| formula | symmetry | case | method | remark | result |
|---|---|---|---|---|---|
| Mo9NiSi6 | C2 | neutral Ni_Mo defect (6-fold site), calculated in a cell of 32 atoms | DFT (PBEsol) | - | mean density of states in a window of roughly ±0.4 eV centred on EF 0.583 states/eV per atom |
| HfZrNi2Ge2 | Pmn21 | - | DFT (r2SCAN) | - | mean atomic volume 15.3 Å³ per atom |
| Ru3Ga | P63/mmc | - | PET-OMAD-S (machine-learned potential) | doubtful: the cell is unstable against strain in DFT | incompressibility 274 GPa |
| Co3Cu5 | P2/m | - | DFT (PBEsol) | - | formation energy per atom 0.14 eV per atom |
| CdMg2S2Se | Cm | - | DFT (PBEsol) | - | mean atomic volume 24.4 Å³ per atom |
| Sc2Mn2CSi2 | I4/mmm | neutral C_Si defect, calculated in a cell of 35 atoms | r2SCAN+rVV10 | - | mean density of states in a window of roughly ±0.4 eV centred on EF 0.620 states/eV per atom; electron spin polarization in an energy window around EF 3.69 %; net spin magnetisation per cell 16.49 μB; largest atomic spin magnetic moment 2.572 μB |
| TiBi2 | - | (101)-oriented slab, ~9 Å thick, outermost Bi replaced by Sb | DFT (r2SCAN) | - | mean density of states in a window of roughly ±0.2 eV centred on EF 0.676 states/eV per atom |
| Ni2AuCuPb4 | P2/m | - | DFT (r2SCAN) | - | calculated band gap Eg 0.00 eV |
| L10 CoPt | P4/mmm | Y_Pt defect, 1-in-16 replacement | DFT (r2SCAN) | - | substitution energy E_sub 0.29 eV |
| PoGa2Se4(101) surface | I4/m | thickness t = 9.7 Å | DFT (PBEsol) | - | E_surf 0.38 J m-2 |
| Ir2CoPt(11-20) surface | R3m | thickness t = 6.7 Å | DFT (PBEsol) | - | E_surf 2.88 J m-2 |
| ZrSn4S10 | C2/m | - | HISS | - | calculated band gap Eg 2.03 eV |